Calculated properties

rhombohedral NdOF, -3% biaxial strain in the (0001) plane by PBEsol → net magnetization 1.00 μ_B/atom
CrPTe4, sheet by PBE → net magnetization 0.46 μ_B/atom
orthorhombic MnFeNi2P2 (Pmn21), -1% uniaxial strain along [100] by PBE → net magnetization 0.53 μ_B/atom
trigonal Mn2AgF6 (P321) by r2SCAN → net magnetization 1.00 μ_B/atom
cubic ordered Sr0.5Ba0.5RuO3 (Fm-3m), at 4 GPa by r2SCAN → net magnetization 0.41 μ_B/atom
infinite-layer CaCoO2 (P4/mmm) by r2SCAN+rVV10 → net magnetization 0.55 μ_B/atom
La6Co6As17 (I-43m) by PBE → net magnetization 0.00 μ_B/atom
rhombohedral MnS (R-3m), -1.6% biaxial strain in the (0001) plane by PBE → net magnetization 0.00 μ_B/atom
hexagonal Mn5Ga3 (P63/mcm) by PBE → net magnetization 1.71 μ_B/atom
trigonal Hf3V2S2Se8 (P3m1), +0.8% uniaxial strain along [1-100] by PBE+D3(BJ) (remark: doubtful: the run may have ended in a false, metastable or unconverged electronic or spin state) → net magnetization 0.07 μ_B/atom
cubic K2NaFeF6 (Fm-3m), on the lattice of Rb2NaFeF6 by r2SCAN → net magnetization 0.50 μ_B/atom
VSn2S3Se3 (P3m1), -1.2% uniaxial strain along [1-100] by PBE+D3(BJ) → net magnetization 0.12 μ_B/atom
tetragonal CoRh (P4/mmm), at 6 GPa by PBE → net magnetization 0.93 μ_B/atom
D03 Fe3Ga by PBE → net magnetization 1.70 μ_B/atom
orthorhombic VCr2Re9B4 (Amm2) by PBE → net magnetization 0.00 μ_B/atom
tetragonal La2RuAlO6 (P4/mmm) by PBE → net magnetization 0.06 μ_B/atom
trigonal SbVS4 (P3m1), -3% biaxial strain in the (0001) plane by LDA → net magnetization 0.09 μ_B/atom
hexagonal V2STe2 (P-6m2), spins alternating (0001) planes by PBEsol → net magnetization 0.24 μ_B/atom
trigonal InVCSn (P3m1), at 1 GPa by r2SCAN → net magnetization 0.43 μ_B/atom
rhombohedral Ba2CaV2O8 (R-3m) by PBE+U → net magnetization 0.00 μ_B/atom
tetragonal Fe3PtPd2 (P4/mmm) by LAK → net magnetization 1.78 μ_B/atom
SrFeCO2 (P4/mmm) by PBE → net magnetization 0.34 μ_B/atom
NiFe2 (Fm-3m) by LDA → net magnetization 2.07 μ_B/atom
tetragonal Ti2MnFe (P4/mmm), +2.25% biaxial strain in the (001) plane, other dimensions held by LDA → net magnetization 0.14 μ_B/atom
tetragonal Sr2FeO3F (P4/nmm), spins alternating (001) planes by r2SCAN → net magnetization 0.00 μ_B/atom
orthorhombic WVSi2 (Pmc21), on the lattice of WTiSi2 by PBE → net magnetization 0.18 μ_B/atom
cubic Mg4VN4 (P-43m), +2.4% biaxial strain in the (110) plane by PBEsol → net magnetization 0.11 μ_B/atom
VS2, 2D slab, +3% uniaxial strain in its plane, at right angles to a shortest lattice vector, other dimensions held by PBEsol → net magnetization 0.29 μ_B/atom
trigonal Cu2NBr (P3m1) by PBE → net magnetization 0.18 μ_B/atom
tetragonal NbCr3Rh2C (I-42d) by PBE → net magnetization 0.00 μ_B/atom
CoNi6Cu (P4/mmm), -0.8% uniaxial strain along [001] by PBEsol → net magnetization 0.67 μ_B/atom
cubic perovskite KMnF3 (Pm-3m), spins ferromagnetic by rev-vdW-DF2+U → net magnetization 1.00 μ_B/atom